Computed values

## reaction TiCpCl2* → TiCpCl* + Cl* on Si/Ti-terminated Ti5Si3(0001)
r2SCAN+rVV10//rev-vdW-DF2 results
remark: the same calculation in rev-vdW-DF2 missed its lab check; run without spin, with rev-vdW-DF2's change with spin added; the program warned about an electronic state; an adsorbate's ring lies on the surface, and has nearly left its metal
activation barrier from the adsorbed reactant: 0.35 eV

## reaction Ni(CH3NC(CH3)NCH2)(Me-amd)* → Ni(Me-amd)* + CH3NC(CH3)NCH2* on Al-terminated NiAl(100), Me-amd: N,N'-dimethylacetamidinate
r2SCAN+rVV10//rev-vdW-DF2 results
remark: the same calculation in rev-vdW-DF2 missed its lab check; an earlier saddle may be higher
activation barrier from the adsorbed reactant: 1.02 eV

## the reaction Al(iPr-amd)I* → Al(iPr-amd)* + I* on Al-terminated Ni2Al3(10-11), iPr-amd: N,N'-diisopropylacetamidinate
optB88-vdW//rev-vdW-DF2 results
remark: the same calculation in rev-vdW-DF2 missed its lab check
activation barrier from the adsorbed reactant: 0.52 eV

## the reaction CoCl2* → CoCl* + Cl* on Al/Co-terminated CoAl(110) precovered with 17.6 Co per nm², 0.91 nm² cell
r2SCAN+rVV10//rev-vdW-DF2 results
remark: the same calculation in rev-vdW-DF2 missed its lab check on clean surfaces' barriers; the energy of spin polarization is rev-vdW-DF2's; it may split as it lands; the barrier may be too high, as the path starts above the reactants' lowest state; the slab's lower magnetic state isn't used; may be off by tenths of an eV, from the treatment of spin
activation barrier from the adsorbed reactant: 0.23 eV

## elementary step CH3C(CH2)NCCH3* → CH3CNC(CH2)CH2* + H* on the Al/Cu-terminated θ-CuAl2(101) surface
RPBE//rev-vdW-DF2 results
activation barrier from the adsorbed reactant: 1.10 eV

## reaction HfH(NH2)CpCl2* → Hf(NH2)CpCl2* + H* on Hf/N-terminated HfN(100)
optB88-vdW//rev-vdW-DF2 results
remark: the same calculation in rev-vdW-DF2 missed its lab check
activation barrier from the adsorbed reactant: 0.91 eV

## the reaction Ir(MeCp)(cod)* → Ir(cyclo[C(CH2)CHCHCHCH])(cod)* + H* on Ir(111) precovered with 5.6 CO per nm², 1.61 nm² cell, cod: 1,5-cyclooctadiene
r2SCAN+rVV10//rev-vdW-DF2 results
remark: the same calculation in rev-vdW-DF2 missed its lab check on clean surfaces' barriers
activation barrier from the adsorbed reactant: 0.64 eV
energy of the transition state less that on the clean surface, both relative to the gas: 0.28 eV

## decomposition of surface-bound (CH3)2NNH2 to surface-bound CH3N(CH2)NH2 and H on Mo(110) with 10.7 coadsorbed NH per nm², 1.12 nm² cell
r2SCAN+rVV10//rev-vdW-DF2 results
remark: the same calculation in rev-vdW-DF2 missed its lab check on clean surfaces' barriers
activation barrier from the adsorbed reactant: 0.89 eV
energy of the transition state relative to the gas-phase reactant: 0.21 eV

## reaction Sc(MeCp)3* → Sc(cyclo[C(CH2)CHCHCHCH])(MeCp)2* + H* on Al/Sc-terminated Al3Sc(111) precovered with 15.3 Al per nm², 2.03 nm² cell
RPBE//rev-vdW-DF2 results
remark: the surface itself rearranges
activation barrier from the adsorbed reactant: 1.19 eV
energy of the transition state relative to the gas-phase reactant: 1.20 eV

## the reaction Ru(CH2CHCH2)2(cod)* → Ru(CH2CHCH2)(cod)* + CH2CHCH2* on Ru(0001) precovered with 7.5 CO per nm², 1.59 nm² cell, cod: 1,5-cyclooctadiene
RPBE//rev-vdW-DF2 results
remark: the barrier may be too high, as the path starts above the reactants' lowest state; the saddle has no imaginary mode on a rigid slab; a lower path may have been missed; the saddle is mainly another motion than the bond's breaking; the reactant is unbound in this method, so this means little; the top lies below the separated reactants or products
activation barrier from the adsorbed reactant: -0.01 eV

## surface reaction SiH3N(CH3)2* → SiH2N(CH3)2* + H* over CoSi(100) (Co/Si termination) at a Me-amd coverage of 3.2 per nm², 1.56 nm² cell, Me-amd: N,N'-dimethylacetamidinate
rev-vdW-DF2 results
remark: this method missed its lab check on clean surfaces' barriers; it may split as it lands; the layer has a lower arrangement that the search missed
activation barrier from the adsorbed reactant: 0.18 eV

## adsorbed SiClCH3 splitting into adsorbed CH3 and SiCl on tetragonal MoSi2(110) with Mo/Si termination
r2SCAN+rVV10//rev-vdW-DF2 results
remark: the same calculation in rev-vdW-DF2 missed its lab check
activation barrier from the adsorbed reactant: 1.03 eV